First-principles data

Compound  Case  Theory  Remark  ⁷¹Ga quadrupolar coupling constant C_Q [MHz]
underdense amorphous InGaZnO4 of density 5.53 g/cm³  Ga atom (bonded to 4 O; 2.92 Å from the defect) at an O vacancy holding one H (charge +1; as H on metal; the missing O was bonded to 2 In and 1 Ga; nearest metals In at 2.0 Å, In at 2.2 Å, Ga at 2.9 Å, Ga at 3.1 Å and Zn at 3.2 Å)  HSE06 on r²SCAN geometries  such values missed their lab check; a learned potential made the glass; the sign means little, as η is near 1  -13.6